Simulation summary

- non-crystalline InGaZnO4 carrying 6.9 OH per nm² of surface, surface Ga atom (bonded to 3 O, and to C of the adsorbate; 1.9 Å below the adsorbate-free surface's top heavy atom) beside reacted AlMe3 (split into C2H6Al (on O) and CH3 (on Ga)), θ = 0.86 nm⁻²: HSE06 ΔSCF on r2SCAN+rVV10 geometries (remark: its lab check passed, but had no case like this; one small patch, and a learned potential made the glass; the surface is metastable, as it has a lower form; other products may be lower) Ga 2p3/2 chemical shift referenced to the substrate's own Ga 2p3/2 line -0.14 eV